Computed values

A free-standing 2D crystal of NbSe<sub>2</sub> (bilayer, 180° twist, Se on top of Se) was studied in DFT (LDA), where its DOS within ~0.2 eV of E<sub>F</sub> equals 0.878 states/eV per atom and its bilayer binding energy equals 0.158 J/m2.
ordered Mg<sub>0.5</sub>Zn<sub>0.5</sub>Se (space group Pca2<sub>1</sub>) ((2,2) superlattice) was studied in PET-OMat-S (machine-learned potential), where its formation energy per atom equals -0.98 eV/atom.